Computed values

Formula & Space group & Theory & Remark & Result \\
\hline
FeCu & P4/mmm & MACE-MPA-0 (machine-learned potential) & - & shear modulus (Hill average) 53.85 GPa; Young's modulus (Hill average) 144.2 GPa; elastic constant C11 265.9 GPa; elastic constant C12 59.81 GPa; elastic constant C13 119.8 GPa; elastic constant C33 208.4 GPa \\
LiNaNbO6Ta & R3, no. 146 & MACE-MPA-0 (machine-learned potential) & - & shear modulus (Hill average) 56.48 GPa; Young's modulus (Hill average) 142.2 GPa; elastic constant C11 182.2 GPa; elastic constant C12 49.21 GPa; elastic constant C13 56.71 GPa; elastic constant C33 195.1 GPa \\
ordered Zn0.25Cd0.75As2 & C222, no. 21 & PET-OMat-S (machine-learned potential) & - & shear modulus (Hill average) 18.36 GPa; Young's modulus (Hill average) 47.01 GPa; highest zone-centre vibration of the computed cell 251.6 cm⁻¹; energy of mixing from CdAs2 and ZnAs2 in the I4122 structure 2.180 meV/atom; Poisson's ratio (Hill average) 0.280; longitudinal speed of sound in a polycrystal 3.325 km/s \\
CoNiCdGe (cobalt nickel cadmium germanide) & P4mm, no. 99 & MACE-MPA-0 (machine-learned potential) & - & shear modulus (Hill average) 49.03 GPa; Young's modulus (Hill average) 130.8 GPa; elastic constant C11 190.9 GPa; elastic constant C12 100.2 GPa; elastic constant C13 105.2 GPa; elastic constant C33 176.5 GPa \\
ordered Sn0.25Si0.25Ge0.5 & P-4m2, no. 115 & LDA & - & shear modulus (Hill average) 47.17 GPa; Young's modulus (Hill average) 115.2 GPa; Poisson's ratio (Hill average) 0.221; longitudinal speed of sound in a polycrystal 5.072 km/s; transverse speed of sound in a polycrystal 3.035 km/s; elastic Debye temperature 348.2 K \\
FeCoPtNi & Pmmm & SevenNet-0 (machine-learned potential) & - & shear modulus (Hill average) 42.71 GPa; Young's modulus (Hill average) 113.5 GPa; Poisson's ratio (Hill average) 0.329 \\
ordered InAs0.8Sb0.2 & I-4m2, no. 119 & PBEsol & doubtful & shear modulus (Hill average) 23.84 GPa; Young's modulus (Hill average) 62.13 GPa; elastic constant C11 88.43 GPa; elastic constant C12 27.98 GPa; elastic constant C13 41.53 GPa; elastic constant C33 73.92 GPa \\
ZrTa5C6 (zirconium tantalum carbide) & P-3m1, no. 164 & PET-OMat-S (machine-learned potential) & - & shear modulus (Hill average) 182.9 GPa; Young's modulus (Hill average) 453.9 GPa; elastic constant C11 525.1 GPa; elastic constant C12 161.5 GPa; elastic constant C13 191.5 GPa; elastic constant C33 487.5 GPa \\
Mo2ZrTi2N5 (molybdenum zirconium titanium nitride) & C2/m, no. 12 & PET-OMAD-S (machine-learned potential) & - & shear modulus (Hill average) 79.50 GPa; Young's modulus (Hill average) 217.5 GPa; highest zone-centre vibration of the computed cell 660.8 cm⁻¹; Poisson's ratio (Hill average) 0.368; longitudinal speed of sound in a polycrystal 7.185 km/s; transverse speed of sound in a polycrystal 3.281 km/s \\
S2Se2TeZn5 & I-4m2, no. 119 & SevenNet-l3i5+D3(BJ) (machine-learned potential) & - & shear modulus (Hill average) 22.23 GPa; Young's modulus (Hill average) 60.10 GPa; elastic constant C11 101.6 GPa; elastic constant C12 40.28 GPa; elastic constant C13 59.18 GPa; elastic constant C33 88.65 GPa \\
Ba2FeNiF8 (barium iron nickel fluoride) & Cm, no. 8 & PET-OMat-S (machine-learned potential) & - & shear modulus (Hill average) 22.35 GPa; Young's modulus (Hill average) 59.29 GPa; highest zone-centre vibration of the computed cell 453.8 cm⁻¹; Poisson's ratio (Hill average) 0.326; longitudinal speed of sound in a polycrystal 4.271 km/s; transverse speed of sound in a polycrystal 2.168 km/s \\
Bi5SbSe4Te5 & P3m1, no. 156 & PBE+D3(BJ) & - & shear modulus (Hill average) 24.17 GPa; Young's modulus (Hill average) 60.13 GPa; elastic constant C11 81.02 GPa; elastic constant C12 21.35 GPa \\
ordered Mg0.75Zn0.25S & Pm-3m, no. 221 & SevenNet-l3i5 (machine-learned potential) & - & shear modulus (Hill average) 40.10 GPa; Young's modulus (Hill average) 102.2 GPa; elastic constant C11 119.6 GPa; elastic constant C12 53.26 GPa; elastic constant C44 45.50 GPa \\
Zn3Ti2Ge3 & C2/m & PET-OMat-S (machine-learned potential) & - & shear modulus (Hill average) 43.33 GPa; Young's modulus (Hill average) 112.3 GPa; Poisson's ratio (Hill average) 0.296 \\
AsBaMoO8P & Cm, no. 8 & SevenNet-l3i5 (machine-learned potential) & - & shear modulus (Hill average) 27.03 GPa; Young's modulus (Hill average) 69.42 GPa; highest zone-centre vibration of the computed cell 1065 cm⁻¹; energy of mixing from BaMoP2O8 and BaMoAs2O8 in the C2/m structure 2.911 meV/atom; Poisson's ratio (Hill average) 0.284; longitudinal speed of sound in a polycrystal 4.637 km/s \\
BiSbSe2Te & C2/m, no. 12 & PET-OMAD-S+D3(BJ) (machine-learned potential) & - & shear modulus (Hill average) 23.25 GPa; Young's modulus (Hill average) 59.92 GPa; Poisson's ratio (Hill average) 0.289 \\
ordered HfSe1.5S0.5 & Cm, no. 8 & PET-MAD-S 1.6+D3(BJ) (machine-learned potential) & - & shear modulus (Hill average) 22.24 GPa; Young's modulus (Hill average) 54.48 GPa; highest zone-centre vibration of the computed cell 291.8 cm⁻¹; energy of mixing from HfS2 and HfSe2 in the P-3m1 structure 2.861 meV/atom \\
YScTa2O8 & P2 & SevenNet-0+D3(BJ) (machine-learned potential) & - & shear modulus (Hill average) 51.80 GPa; Young's modulus (Hill average) 137.6 GPa; Poisson's ratio (Hill average) 0.328; longitudinal speed of sound in a polycrystal 5.380 km/s; transverse speed of sound in a polycrystal 2.722 km/s; elastic Debye temperature 393.1 K \\
As2P4Zn3 & P-43m, no. 215 & PET-MAD-S 1.6 (machine-learned potential) & - & shear modulus (Hill average) 21.17 GPa; Young's modulus (Hill average) 57.76 GPa; elastic constant C11 104.0 GPa; elastic constant C12 54.28 GPa; elastic constant C44 19.01 GPa; highest zone-centre vibration of the computed cell 328.8 cm⁻¹ \\
Ti-Mo-Co compound TiMoCo & Ima2, no. 46 & EAM (force field) & - & shear modulus (Hill average) 76.05 GPa; Young's modulus (Hill average) 200.3 GPa; Poisson's ratio (Hill average) 0.317; longitudinal speed of sound in a polycrystal 6.125 km/s; transverse speed of sound in a polycrystal 3.170 km/s; elastic Debye temperature 430.0 K \\
VAg3 & Pm-3m & MACE-MPA-0 (machine-learned potential) & - & shear modulus (Hill average) 22.04 GPa; Young's modulus (Hill average) 60.09 GPa; elastic constant C11 86.10 GPa; elastic constant C12 66.93 GPa; elastic constant C44 38.08 GPa; Poisson's ratio (Hill average) 0.363 \\
Ag-Cu-Sn compound Ag2CuSn & Pmn21, no. 31 & PET-OMat-S (machine-learned potential) & - & shear modulus (Hill average) 18.77 GPa; Young's modulus (Hill average) 52.29 GPa; Poisson's ratio (Hill average) 0.393; longitudinal speed of sound in a polycrystal 3.386 km/s; transverse speed of sound in a polycrystal 1.423 km/s; elastic Debye temperature 183.4 K \\
Fe-Pt-Ni-Pd compound Fe4Pt4Ni3Pd & P1, no. 1 & EAM (force field) & - & shear modulus (Hill average) 49.31 GPa; Young's modulus (Hill average) 136.2 GPa; highest zone-centre vibration of the computed cell 268.9 cm⁻¹; energy of mixing from FePtNi and FePtPd in the Cm structure 2.028 meV/atom; Poisson's ratio (Hill average) 0.381; longitudinal speed of sound in a polycrystal 4.231 km/s \\
CsAgO (cesium silver oxide) & I4/mmm, no. 139 & r2SCAN+rVV10 & - & shear modulus (Hill average) 9.77 GPa; Young's modulus (Hill average) 26.11 GPa; elastic constant C11 42.95 GPa; elastic constant C12 18.76 GPa; elastic constant C13 15.35 GPa; elastic constant C33 55.25 GPa \\